Computed values

BiAgF₄ (space group I4₁/amd, no. 141), biaxially strained by +0.8% in the (001) plane by PET-MAD-S 1.6 (machine-learned potential) → lowest optical phonon at the zone centre (negative if imaginary) 63.28 cm⁻¹
Pd₃LiCa₈ (space group P422, no. 89) by r²SCAN → lowest optical phonon at the zone centre (negative if imaginary) -30.24 cm⁻¹
RhCu2Al2 (space group Cm) by GGA-PBEsol → lowest optical phonon at the zone centre (negative if imaginary) 127.0 cm⁻¹, electron-phonon coupling constant λ 0.414, electrons' mean free path at 300 K 7.378 nm
Ga₂PdLaSi (space group I4mm, no. 107) by MACE-MPA-0 (machine-learned potential) → lowest optical phonon at the zone centre (negative if imaginary) 84.87 cm⁻¹
BiCu₂LiS₄ (space group I4̄2m, no. 121), biaxially strained by -0.75% in the (001) plane by HSE → lowest optical phonon at the zone centre (negative if imaginary) 68.81 cm⁻¹
BaGa3In (space group I4mm), on the lattice of BaGa3Al by r²SCAN → lowest optical phonon at the zone centre (negative if imaginary) 39.36 cm⁻¹
VYN₂ (space group P6₃/mmc, no. 194), with the lattice vectors of YNbN₂ by PET-OMat-S (machine-learned potential) → lowest optical phonon at the zone centre (negative if imaginary) 73.07 cm⁻¹
InAl2NP2 (space group I-4m2) by MACE-MPA-0 (machine-learned potential) → lowest optical phonon at the zone centre (negative if imaginary) 80.81 cm⁻¹
RuYSi (space group P4/nmm, no. 129), with the lattice vectors of YFeSi by HSE → lowest optical phonon at the zone centre (negative if imaginary) 156.2 cm⁻¹
Mn₃CrHf₂ (space group R3̄m, no. 166), uniaxial strain ∥ [11̄00]: -1.5% by MACE-MPA-0 (machine-learned potential) → lowest optical phonon at the zone centre (negative if imaginary) 127.3 cm⁻¹
HgCd₄S₄Te (space group Imm2, no. 44), biaxially strained by -1% in the (001) plane by r²SCAN → lowest optical phonon at the zone centre (negative if imaginary) 26.44 cm⁻¹
B₂Al₄P₅As (space group P3m1, no. 156), biaxially strained by +1.5% in the (0001) plane by N12 → lowest optical phonon at the zone centre (negative if imaginary) 60.78 cm⁻¹